Formula  Space group  Theory  Bulk modulus [GPa]
CdInAlO4  R3m  MACE-MPA-0+D3(BJ) (machine-learned potential)  151
TaTiIr2  P4/mmm  MACE-MPA-0 (machine-learned potential)  267
IrAuGe2  Pmn2_1  PET-OMAD-S (machine-learned potential)  149
Mg2AgZn  Fm-3m  PET-OMAD-S (machine-learned potential)  62